{"formula": "Na(ClO4)He4", "sg": "F-43m, cubic", "xc": "PBE0", "magnetization M [μB per atom]": 0.00}
{"formula": "Li3WO3F3", "sg": "C2/m, monoclinic", "xc": "r2SCAN+rVV10", "magnetization M [μB per atom]": 0.00}
{"formula": "Sc2MnSi2", "sg": "C2/m, monoclinic", "xc": "r²SCAN", "magnetization M [μB per atom]": 0.00}
{"formula": "CaCu2Sn", "sg": "R-3m, rhombohedral", "xc": "r²SCAN", "magnetization M [μB per atom]": 0.00}
{"formula": "K4Ta6O17", "sg": "Amm2", "xc": "r²SCAN", "magnetization M [μB per atom]": 0.00}
{"formula": "RbVMoCl6", "sg": "P-6c2, hexagonal", "xc": "r2SCAN+U+rVV10", "remark": "the magnetic order is undecided", "magnetization M [μB per atom]": 0.00}
{"formula": "K2LuTe2Cl", "sg": "P63/mmc, hexagonal", "xc": "r2SCAN+rVV10", "magnetization M [μB per atom]": 0.00}
{"formula": "RbK2HgF5", "sg": "C2/c, monoclinic", "xc": "r2SCAN+rVV10", "magnetization M [μB per atom]": 0.00}
{"formula": "Ba2PdMoO6", "sg": "Fm-3m, cubic", "xc": "GGA-PBE", "magnetization M [μB per atom]": 0.00}
{"formula": "Tl2TeSe4", "sg": "Pmn21", "xc": "r2SCAN+rVV10", "magnetization M [μB per atom]": 0.00}
{"formula": "elpasolite Cs2NaBiF6", "sg": "Fm-3m, cubic", "xc": "PBE0", "magnetization M [μB per atom]": 0.00}
{"formula": "CoMnIn2O6", "sg": "P21/c, monoclinic", "xc": "r2SCAN+U", "magnetization M [μB per atom]": 0.60}
{"formula": "MnRuBr6", "sg": "R-3, rhombohedral", "xc": "r2SCAN+U+rVV10", "remark": "the magnetic order is undecided", "magnetization M [μB per atom]": 0.38}
{"formula": "Na4NpO5", "sg": "I4/m, tetragonal", "xc": "GGA-PBE", "magnetization M [μB per atom]": 0.00}
{"formula": "FeTaCl7", "sg": "P42/mmc, tetragonal", "xc": "r2SCAN+rVV10", "magnetization M [μB per atom]": 0.00}
{"formula": "Ta2Co3Si4", "sg": "Cmce, orthorhombic", "xc": "r²SCAN", "magnetization M [μB per atom]": 0.00}
{"formula": "MnTaBr6", "sg": "P-31m", "xc": "r2SCAN+U", "remark": "the magnetic order is undecided", "magnetization M [μB per atom]": 0.50}
{"formula": "Na8Li25F33", "sg": "P-3m1, trigonal", "xc": "r2SCAN+rVV10", "magnetization M [μB per atom]": 0.00}
{"formula": "CaCo2MnO6", "sg": "Cmcm, orthorhombic", "xc": "r²SCAN", "magnetization M [μB per atom]": 0.00}
{"formula": "MoGeSi", "sg": "P4/nmm, tetragonal", "xc": "r²SCAN", "magnetization M [μB per atom]": 0.00}
{"formula": "K3AcO3", "sg": "Pm-3m, cubic", "xc": "r²SCAN", "magnetization M [μB per atom]": 0.00}
{"formula": "KInSe2", "sg": "R-3m, rhombohedral", "xc": "r²SCAN", "magnetization M [μB per atom]": 0.00}
{"formula": "Na2Pt2In", "sg": "P-3m1, trigonal", "xc": "r²SCAN", "magnetization M [μB per atom]": 0.00}
{"formula": "AgIrF8", "sg": "P4/nmm, tetragonal", "xc": "GGA-PBE", "magnetization M [μB per atom]": 0.00}
{"formula": "Mn2Ni12P7", "sg": "P-6", "xc": "r²SCAN", "remark": "the magnetic order is undecided", "magnetization M [μB per atom]": 0.31}
{"formula": "BaThAs2", "sg": "R-3m, rhombohedral", "xc": "r2SCAN+rVV10", "magnetization M [μB per atom]": 0.00}
{"formula": "Hf4Rh7Si6", "sg": "Im-3m, cubic", "xc": "r²SCAN", "magnetization M [μB per atom]": 0.00}
{"formula": "LiAgO", "sg": "I4/mmm", "xc": "r2SCAN+rVV10", "magnetization M [μB per atom]": 0.00}
{"formula": "Mn2SnSb", "sg": "Pmmn, orthorhombic", "xc": "r²SCAN", "magnetization M [μB per atom]": 1.73}
{"formula": "Bi2Th3O7Se2", "sg": "P4/nmm, tetragonal", "xc": "r2SCAN+rVV10", "magnetization M [μB per atom]": 0.00}
{"formula": "D023 MnPd3", "xc": "GGA-PBE", "magnetization M [μB per atom]": 0.00}
{"formula": "lead fluoride", "sg": "I4/mmm, tetragonal", "xc": "r2SCANh", "magnetization M [μB per atom]": 0.00}